Within M05-2X, Ge(Sn) in PbSnS2 [No. 160] (substituted fraction x = 1/7) is found to have a theoretical maximum gap around the Fermi energy of 2.830 eV and a theoretical gap between the highest occupied and lowest unoccupied levels of 2.830 eV. As measured, undoped PbSnS2 (Pnma) has an optical gap of 1.05 eV.

strontium gallium tantalate (Sr2GaTaO6) [No. 225] was studied in r²SCAN+rVV10, where its theoretical maximum gap around the Fermi energy equals 4.518 eV and its theoretical gap between the highest occupied and lowest unoccupied levels equals 4.518 eV.